DFT results

Formula & Symmetry & Functional & Remark & Formation energy referenced to the R3m phases of ZnTe and CdTe [meV per atom] \\
\hline
ordered Zn$_{0.75}$Cd$_{0.25}$Te & P$\bar{4}$3m & LAK & doubtful: it includes the strain energy of another functional's geometry & 12.78 \\
ordered Zn$_{0.25}$Cd$_{0.75}$Te & P$\bar{4}$3m & LAK & doubtful: it includes the strain energy of another functional's geometry & 8.671 \\